Computed values

| crystal | case | method | remark | effective correlation energy U (charge 0) [eV] | effective correlation energy U (charge -1) [eV] |
|---|---|---|---|---|---|
| O_i point defect near the interface of a-Al₂O₃ on a-InGaZnO₄ | 0.8 Å into the amorphous InGaZnO4 from interface 1, bonded to 1 O at charge +2, bonded to 1 Al + 1 Ga + 1 Zn at charge -2 | HSE | one site in one model; includes a wider rearrangement of the stack; the defect moves or rebonds away from this site; not converged with the cell's size; this method missed its lab check | 0.40 | -1.30 |